Simulation summary

Crystal; Space group; System; Method; Remark; Result
stannite Cu2CdGeSe4; I-42m; Na substituting for Ge, 1 in 4; DFT (r2SCAN); -; ΔE_sub 0.62 eV
YWN3; C2/c; (001) surface, 11.6 Å film; TM; doubtful: it includes the strain energy of another functional's geometry; surface energy σ 1.77 J/m2
(010) monoclinic Cd4ZnSeTe4 surface; Cm, monoclinic; film thickness 6.7 Å; DFT-PBEsol; -; surface energy σ 0.30 J/m2
cubic Ti3Cu2O (titanium copper oxide); P4_132, cubic; (001) slab, film thickness 8.3 Å; BEEF-vdW; doubtful: it includes the strain energy of another functional's geometry; surface energy σ 2.02 J/m2